DFT results

Compound & Space group & System & Functional & Reflectance at 589 nm [%] & Refractive index at 589 nm & Extinction coefficient at 589 nm & Refractive index at 193 nm & Extinction coefficient at 193 nm \\
\hline
B2 NiTi & Pm-3m & at 4 GPa & vdW-DF-cx & 34.89 & 3.162 & 1.451 & 0.835 & 1.910 \\